Simulation summary

At the transition-state theory on optB88-vdW//r2SCAN+rVV10 level, the reaction [C8H11O2Si]* + Mo(CO)6 → [C8H11O2Si]Mo(CO)5* + CO at a full inhibitor layer of trimethoxy(phenyl)silane (bound by SiPh(OMe)3 + H* → SiC8H11O2* + CH4O; 2.1 per nm²) on amorphous SiO₂ surface with an OH density of 4.1 nm⁻² (in-plane cell area 1.45 nm², pressure of the gas 10 Pa) (remark: not checked against measurements; one patch of a glass that a learned potential made; the slab has a lower form; with estimated vibrations) shows a log10 of the net rate per site in s⁻¹, ignoring competing reactions (150 °C) of -5.2, a log10 of the net rate per site in s⁻¹, ignoring competing reactions (250 °C) of -4.1 and a log10 of the net rate per site in s⁻¹, ignoring competing reactions (350 °C) of -3.4.